[r2SCAN] MnRhCoAl in F-43m, #216: cell length a = 5.865 Å, crystallographic density Dx = 8.027 g cm⁻³, mean NN distance = 2.539 Å
[PBEsol] Au2AgSn4 in R-3m: V/N = 23.5 Å³ per atom
[SCAN+rVV10] RbMnSe2 in I-4m2: D(E) averaged from about 0.2 eV below to about 0.2 eV above EF = 0.433 states/eV per atom, avg. Fermi velocity vF = 3.428 10⁵ m/s, spin polarization near the Fermi level = 100 %, maximum site-projected spin moment = 4.052 μ_B
[r²SCAN+D3(BJ)] C18H10F2N2O4 in P-1, #2, under 3 GPa pressure (remark: doubtful: two programs disagree under rVV10): minimum first-shell distance around F = 1.340 Å, d_max from F to its first coordination shell = 1.340 Å
[PBEsol] Pb2Si5C in P3m1, #156: V/N = 21.4 Å³ per atom
[r2SCAN] CoGe2 in C2/m, #12: D(E) averaged from about 0.2 eV below to about 0.2 eV above EF = 0.459 states/eV per atom
[OFR2] In2B2As3Sb in Fmm2, #42: V/N = 21.5 Å³ per atom
[AM05] BaCuTiH6 in F-43m, #216 (remark: doubtful: it includes the strain energy of another functional's geometry): ΔHf = 0.03 eV per atom
[r²SCAN+rVV10] MoCr4Al in F-43m, #216: D(E) averaged from about 0.2 eV below to about 0.2 eV above EF = 0.543 states/eV per atom
[HSE03] Rh5TlAl4 in P4/mmm: D(E) averaged from about 0.2 eV below to about 0.2 eV above EF = 0.224 states/eV per atom
[MACE-MPA-0 (machine-learned potential)] UIrSi in Pnma, +1.5% biaxial strain in the (001) plane: strain energy per atom = 3.535 meV/atom, mean in-plane normal stress in the tension-positive convention = 2.013 GPa
[PBEsol] Sn2SiGeO8 in Pmma, #51: hole effective mass mh* harmonically averaged over directions = 1.395 m_0
[r²SCAN-L] Re3Fe3Ga2 in Pmmm, #47 (remark: doubtful: it includes the strain energy of another functional's geometry): ΔHf = 0.12 eV per atom
[r2SCAN] SrCu2O3 in Pmmn, #59, under 20 GPa pressure: V/N = 11.3 Å³ per atom
[SOGGA] RuPd5 in C2/m, #12, -1.6% uniaxial deformation along [100]: V/N = 14.0 Å³ per atom
[r2SCAN] VSe in P63/mmc, #194, +2% equibiaxial strain in (0001) (remark: not the ground state): computed VBM–CBM gap = 0.00 eV